Computed values

AgNi(SO4)2(0 0 1) surface (space group P-1, #2), terminated by a half layer of Ag over O
functional: r²SCAN
mean in-plane tensile surface stress: -0.1 N/m

Ba3Lu2O7(0 0 1) surface (space group I4/mmm, #139), terminated by O over Ba
functional: r²SCAN
mean in-plane tensile surface stress: -0.2 N/m

Nb2S9(1 0 -1) surface (space group P-1, #2), terminated by S over S, S, S, S, S and 2 S
functional: r2SCAN+rVV10
mean in-plane tensile surface stress: 0.1 N/m

SrCu9Sn4(1 1 0) surface (space group I4/mcm, #140), terminated by a half layer of Sr over Sn
functional: r²SCAN
mean in-plane tensile surface stress: 0.5 N/m